Computed values

InAlO3 (space group R3m) by PBEsol (remark: without LO-TO splitting) -> highest-frequency Γ mode without LO–TO splitting 647 cm^-1